{"compound": "CoNiGeSi", "space_group": "Pmn2_1", "system": "(010) surface, 10.6 Å thick film", "method": "LDA", "density of states N(E) averaged over approximately EF ± 0.2 eV [states/eV per atom]": 0.787}